DFT results

When Re3B (Cmcm) is calculated with PBEsol, the N(E) within ~0.2 eV of E_F is 0.564 states/eV per atom.
We ran r2SCAN on SrInMnO₄ (#107) (remark: not the ground state) and found that its N(E) within ~0.2 eV of E_F is 0.199 states/eV per atom, its spin polarization around the Fermi energy is 72.09 % and its largest single-site spin moment (m_max) is 3.570 Bohr magnetons.
When Nb4CN3 (Cmmm) is calculated with PBEsol, the N(E) within ~0.2 eV of E_F is 0.416 states/eV per atom.
When K₂RuCl₃Br₃ (#160) (biaxially strained by +3% in the (0001) plane, cell otherwise fixed) is calculated with PBE, the N(E) within ~0.2 eV of E_F is 0.684 states/eV per atom, the spin polarization around the Fermi energy is -100 %, the largest single-site spin moment (m_max) is 1.433 Bohr magnetons, the E_strain is 3.435 meV per atom and the average in-plane normal stress (+ tensile, − compressive) is 0.630 GPa.
We ran LDA on LaNi₂Ge₂ (#139) (ε = +1% along [001], all other strain components zero) and found that its N(E) within ~0.2 eV of E_F is 0.786 states/eV per atom.
When FeCoSi₄ (#166) (ε = +2.4% along [1-100], all other strain components zero) is calculated with SCAN, the N(E) within ~0.2 eV of E_F is 0.576 states/eV per atom.
We ran SCAN on V2N (I41/amd) and found that its N(E) within ~0.2 eV of E_F is 0.812 states/eV per atom.
When InPbSi (P63/mmc) (at 0.5 GPa) is calculated with LDA, the N(E) within ~0.2 eV of E_F is 0.398 states/eV per atom.